First-principles data

Task: estimate the HSE12s result for the (0 0 1) NiAl₁₂ surface (No. 204) (7.5 Å film).
Answer: theoretical band gap 0.00 eV